DFT results

polar o-HfO$_{2}$ co-doped with cation-site La (12.5%) and anion-site F (6.25%), mechanically free, single SQS configuration Hf$_{28}$La$_{4}$O$_{60}$F$_{4}$, uniform polarization flip, spacer layers turn polar and polar layers turn into spacers by r²SCAN+rVV10 (remark: another path to the same state is lower) → average volume per cation in the transition-state structure 36.76 Å³, calculated bandgap energy (at the transition state) 5.06 eV
gas-phase reaction SiCl(CH3)3 + Si(OH)2(OSiH3)2 → Si(CH3)3(OSi(OH)(OSiH3)2) + HCl, second reactant: a molecular model of a geminal silanol; surface modeled: silica by transition-state theory with Eckart tunneling on ωB97M-V//ωB97X-D3(BJ) (remark: not checked against measurements) → decadic logarithm of the fraction of reactive collisions in the infinite-pressure limit at 100 °C -21.1, decadic logarithm of the fraction of reactive collisions in the infinite-pressure limit at 200 °C -18.2, decadic logarithm of the fraction of reactive collisions in the infinite-pressure limit at 300 °C -16.4, decadic logarithm of the fraction of reactive collisions in the infinite-pressure limit at 400 °C -15.1
Cl-terminated Ge(100)-(2×1), one Cl per dimer atom, etch step (*Ge)2(*GeCl)GeCl + HCl(g) → (*Ge)2GeCl2 + *GeHCl (HCl breaking the Ge-Ge dimer bond), 1.28 nm² surface cell by transition-state theory on HSE06-D3(BJ)//r²SCAN+rVV10 with a ωB97M-V cluster correction (remark: r2SCAN+rVV10 missed its lab check on barriers) → log10 of the rate of passing over the activation barrier in s⁻¹ per available site, gas reactant at 1 Torr, 25 °C -23.8, log10 of the rate of passing over the activation barrier in s⁻¹ per available site, gas reactant at 1 Torr, 250 °C -12.3, log10 of the rate of passing over the activation barrier in s⁻¹ per available site, gas reactant at 1 Torr, 600 °C -6.1, log10 of the rate constant (s⁻¹) from the adsorbed state at 25 °C -17.1
atomic Cl adsorbed on chlorinated monoclinic HfO2(-111), with 2.3 terminal Cl and 6.9 bridging Cl per nm², coverage 0.76 per nm² by HSE06-D3//r²SCAN+rVV10 (remark: not checked against measurements) → E$_{ad}$ (negative values indicate attraction to the surface) -0.51 eV, adsorption energy relative to ½ Cl$_{2}$ 0.80 eV
amorphous Si3N4 with 4.3 NH2 and 4.3 NH per nm², reaction [C2H3O2]* + Mo(C6H6)2 → [C2H3O2]Mo(C6H6)* + C6H6 at a full inhibitor layer of acetic acid (bound by AcOH + NH2* → C2H3O2* + NH3; 4.3 per nm²), 1.16 nm² cell by optB88-vdW//r²SCAN+rVV10 (remark: not checked against measurements; a structure isn't fully relaxed; from a constrained structure, not a true saddle; its edge-sharing tetrahedra may be unusually reactive; one patch of a glass that a learned potential made; the slab has a lower form; the true top may be higher) → transition-state energy relative to the separated reactants -0.12 eV
aqueous conversion of [Ca(H3SiO4)(H2O)6]⁺ (pentagonal bipyramidal, singlet, ligand bound by 1 O, protonated at O ×3) to [Ca(H3SiO4)(H2O)5]⁺ (octahedral, singlet, ligand bound by 1 O, protonated at O ×3), balanced by liquid water; ligand, in any protonation state: silicate by r²SCAN-D4/SMD//B3LYP-D4 with no outer waters (remark: not checked against measurements) → change in standard Gibbs free energy at 25 °C 4.8 kJ mol⁻¹
one Ta atom on free-standing monolayer 1H-MoTe2 with one Mo vacancy by r²SCAN+rVV10 (remark: not checked against measurements; a trap on the path costs more to leave; leaving the opening costs more) → penetration barrier through the sheet from the landing site 0.11 eV
hexagonal ZnS [P6$_{3}$mc], 1/3[$\bar{1}$2$\bar{1}$0](10$\bar{1}$0) slip, interplanar spacing 2.20 Å at the slip plane by PBEsol on r²SCAN geometries (remark: not checked against measurements) → γ$_{us}$ (normal relaxation only) 911 mJ/m²
PH3 adsorbed on 4H-SiC(0001), with one OH on each top Si atom, coverage 1.02 per nm², intact by rev-vdW-DF2//r²SCAN+rVV10 (remark: not checked against measurements; an idealized termination) → E$_{ad}$ (negative values indicate attraction to the surface) -0.18 eV
Y-doped wurtzite Ga$_{0.75}$Sc$_{0.25}$N with Y on 4.17% of cation sites, zero stress, single Ga$_{34}$Sc$_{12}$Y$_{2}$N$_{48}$ SQS, homogeneous polarization switching via the nonpolar h-BN-like phase by r2SCAN (remark: the same calculation in r2SCAN+rVV10 missed its lab check; real films switch at far lower fields) → homogeneous-switching coercive field from the path's steepest slope, forward 24.6 MV/cm, intrinsic switching field from the maximum slope of the energy path, backward 24.4 MV/cm
pristine Ru(0001), reaction Hf(NEtMe)4 → Hf(NEtMe)3* + NEtMe* (Hf(NEtMe)4 = tetrakis(ethylmethylamido)hafnium) at a full inhibitor layer of 3-hexyne (bound by hexyne → C6H9* + ½ H2; 3.2 per nm²), less one molecule per cell,, 1.57 nm² supercell by rev-vdW-DF2//r²SCAN+rVV10 (remark: not checked against measurements; a structure isn't fully relaxed; from a constrained structure, not a true saddle) → transition-state energy relative to the separated reactants 1.94 eV, E$_{a}$ from the adsorbed state 2.56 eV, shift of the transition-state energy by the inhibitor, inhibited less uninhibited surface, each at its best site 4.26 eV
m-ZrO$_{2}$, complex formed by magnesium at the zirconium position and chlorine at the oxygen position (Mg$_{Zr}$–Cl$_{O}$), charge +3, at a 3-fold site of O, C1 symmetry, atom: the defect's Cl, with 2 O, 1 Mg and 3 Zr as neighbours by HSE06 at r²SCAN's lattice → highest single-atom vibrational wavenumber with all other atoms frozen 528 cm-1